compound, symmetry, case, theory, remark, result
Ga3In3AsPSb4, Cm, -, PBE0, doubtful: it includes the strain energy of another functional's geometry, mixing energy relative to In3Ga3As2Sb4 and In3Ga3P2Sb4 in the Cm structure 2.832 meV per atom
hafnium zirconium tantalum sulfide HfZrTaS6, Cm, -, optB88-vdW, -, density of states N(E) averaged over approximately EF ± 0.2 eV 0.310 states/eV per atom
L12 AuAg3, -, -, MACE-MPA-0 (machine-learned potential), -, bulk modulus K 92 GPa
Al5N3As2, I-4m2, "(100) surface, 5.3 Å film", DFT-PBE, -, density of states N(E) averaged over approximately EF ± 0.2 eV 0.109 states/eV per atom
sodium lithium vanadium oxide Na3LiV4O12, C2, -, WC, doubtful: it includes the strain energy of another functional's geometry, formation energy per atom -2.30 eV atom⁻¹
Ru-Co-Ni-Al compound Ru2CoNi3Al6, Cmmm, "(010) facet, film thickness 18.7 Å", r²SCAN+rVV10, -, density of states N(E) averaged over approximately EF ± 0.2 eV 0.385 states/eV per atom
Pb4TeSe3, Pm-3m, -, DFT (LDA), -, volume 28.3 A^3/atom
Hf4CN3, Pm-3m, "B on the C site (B(C)), 1 out of 4", DFT-r2SCAN, -, density of states N(E) averaged over approximately EF ± 0.4 eV 0.255 states/eV per atom
CuAuSn, I4/mmm, "(001) surface, 6.5 Å film", DFT-PBE, -, surface formation energy 0.55 J/m2
fluorite-type cobalt disilicide, -, "neutral Si vacancy (V(Si)), 24-site supercell, μ_Si at the Si-rich limit", AM05, doubtful: it includes the strain energy of another functional's geometry, formation energy E_f 3.00 eV
silver nitrite, Imm2, "nanosheet, 3 layers thick", LAK, -, CBM depth below vacuum 5.79 eV
silver bismuth selenide Ag3BiSe3, R3c, -, PET-OMAD-S+D3(BJ) (machine-learned potential), -, G_Hill 7.54 GPa; Hill-averaged Young's modulus 21.36 GPa; elastic tensor component C11 51.98 GPa; elastic tensor component C12 49.94 GPa; elastic tensor component C13 31.94 GPa; elastic tensor component C33 56.64 GPa
zinc cadmium oxide Zn3CdO4, Pm-3m, -, DFT-PBEsol, -, density ρ 7.194 g/cc; ⟨dNN⟩ 2.207 Å; cell parameter a 4.414 Å; mean interatomic distance between cadmium and its 6 nearest neighbouring atoms 2.207 Å; mean interatomic distance between zinc and its 6 nearest neighbouring atoms 2.207 Å
In6Te2Se3S, Cm, -, PBE+D3(BJ), -, calculated electronic band gap 0.60 eV
ZnSrPF, P4/nmm, "(100) facet, film thickness 8.1 Å", DFT-PBE, -, IP 3.87 eV
B4PN3, P-43m, -, DFT (LDA), doubtful: it includes the strain energy of another functional's geometry, mixing energy relative to BN and BP in the F-43m structure 493.4 meV per atom